Calculated properties

* Se vacancy with one N atom added, near the a-Al2O3/ML-WSe2 interface, 1.6 Å from interface 1, on the WSe2 monolayer side: HISS (remark: one site in one model; shallow levels aren't counted; includes a wider rearrangement of the stack) energetically favored charge state with E_F at the top of the valence band of monolayer WSe2 0.00 e, lowest-energy charge state when the Fermi level is at the conduction band edge of the WSe2 monolayer -1 e